We ran r2SCAN+rVV10 on Ag2GeTe4Zn in I-4 and found that its (001) surface energy (lowest-energy termination) is 0.436 J m-2. We ran r2SCAN+rVV10 on anti-bixbyite Mg3N2 and found that its (001) surface energy (lowest-energy termination) is 2.286 J m-2. When Ta2Ru in I4/mmm (face: (0 0 1)) is calculated with r²SCAN, the (001) surface energy (lowest-energy termination) is 2.41 J m-2. We ran r2SCAN+rVV10 on Bi2Mg4O9 in P-3c1 (face: (0 0 1)) and found that its (001) surface energy (lowest-energy termination) is 1.04 J m-2. We ran r2SCAN+rVV10 on Ag2GeMgTe4 in I-42m and found that its (001) surface energy (lowest-energy termination) is 0.337 J m-2. We ran r²SCAN on CaF2 in Fm-3m and found that its (001) surface energy (lowest-energy termination) is 0.937 J m-2. When Ga2Hf5N3 in R-3m (face: (0 0 1)) is calculated with r²SCAN, the (001) surface energy (lowest-energy termination) is 1.91 J m-2 and the Φ_(001) (most stable termination) is 4.16 eV. When InN3Zr4 in P6_3/mmc (face: (0 0 1)) is calculated with r²SCAN, the (001) surface energy (lowest-energy termination) is 1.33 J m-2 and the Φ_(001) (most stable termination) is 3.97 eV.